otherwise H-passivated Si(001)-(2×1) surface, band of the rock of GeH3 bonded to Si (mixed with the rock of GeH3 bonded to Ge; motion of the slab's own bonds; 2 modes per cell) at the reacting site after the step Ge2H6(g) → GeH3* + GeH3* (at neighbouring atoms of two dimers in one row (bare Si and bare Ge)), 2.4 nm² supercell
functional: r2SCAN+rVV10
remark: the product may have lower forms
harmonic wavenumber of the band's lowest mode: 464 cm-1
harmonic wavenumber of the band's highest mode: 476 cm-1

amorphous SiO2 with 4.1 OH per nm², band of the antisymmetric C-H stretch of CH3 bonded to N (mixed with the antisymmetric C-H stretch of CH3 bonded to Si; the higher in wavenumber of 2 such; 2 modes per cell) at the reacting site after the step O-H* + SiMe3(NMe2) → O-SiMe2(NMe2)* + CH4, 1.5 nm² cell
functional: r2SCAN+rVV10
remark: such values missed their lab check in r2SCAN+rVV10; one small patch, and a learned potential made the glass; noisy force constants; the product may have lower forms
harmonic wavenumber of the band's lowest mode: 3104 cm-1
harmonic wavenumber of the band's highest mode: 3133 cm-1